Simulation summary

## dissociation of adsorbed CH3CH2CH3 into adsorbed CH3CH2CH2 and H on Rh(100)
RPBE//rev-vdW-DF2 results
remark: the reactant is unbound in this method, so this means little
activation energy from the adsorbed reactant: 0.71 eV

## the reaction SiH(CH3)3* → Si(CH3)3* + H* on Mo(110) precovered with 8.0 Cl per nm², 1.12 nm² cell
optB88-vdW//rev-vdW-DF2 results
remark: the same calculation in rev-vdW-DF2 missed its lab check on clean surfaces' barriers; the layer rearranges into a higher form than its reference, and a lower one may exist
activation energy from the adsorbed reactant: 0.79 eV
apparent activation energy relative to the gas-phase reactant: 0.30 eV

## N2H4(ads) → 2 NH2(ads) on Ir(111) with 7.8 preadsorbed Cl atoms per nm², cell cross-section 1.03 nm^2
r²SCAN+rVV10//rev-vdW-DF2 results
remark: the same calculation in rev-vdW-DF2 missed its lab check on clean surfaces' barriers; the layer rearranges into a higher form than its reference, and a lower one may exist; the search may have missed a lower arrangement of the layer; the saddle is mainly another motion than the bond's breaking
activation energy from the adsorbed reactant: 1.28 eV
reverse reaction barrier with respect to separately adsorbed products: 0.89 eV

## the reaction Ru(acac)2(CO)2* → Ru(CH3C(O)CHC(CH2)O)(acac)(CO)2* + H* on Ru(10-15) precovered with 8.9 H per nm², 1.69 nm² cell, acac: acetylacetonate
rev-vdW-DF2 results
remark: this method missed its lab check on clean surfaces' barriers
activation energy from the adsorbed reactant: 0.61 eV